Computed values

[LAK on r2SCAN geometries] InGaZnO4 (amorphous), O atom (bonded to 1 In, 1 Ga and 2 Zn; 3.73 Å from the defect) at an O vacancy holding one H (charge +1; as H on metal; the missing O was bonded to 2 In and 1 Zn; nearest metals In at 2.1 Å, In at 2.1 Å, Zn at 2.3 Å, Ga at 2.9 Å and Zn at 3.1 Å) (remark: such values missed their lab check; a learned potential made the glass; the structure isn't a minimum in HSE06): ¹⁷O quadrupolar coupling constant C_Q = 1.59 MHz